DFT results

Within r2SCAN+rVV10, bcc Li(110) on top of cubic FeCo(110) is found to have a work of separation of 2.16 J m⁻², a shortest interatomic distance across the interface of 2.43 Å and a work function difference (Li minus FeCo) of -1.73 eV. Within r2SCAN+rVV10, a W(110) coating on BaF$_2$(111) (remark: this method failed a lab check: a work of adhesion's change between two substrates) is found to have a work of separation of 0.780 J m⁻², an interfacial work of adhesion (bounded above by 2γ of the metal) of 0.775 J m⁻² and an angle of contact of 143 deg.